Computed values

gaseous C2F3I, name: trifluoroiodoethylene by CCSD(T)//ωB97X-D3(BJ) → vertical ionization energy 9.63 eV, AIE 9.37 eV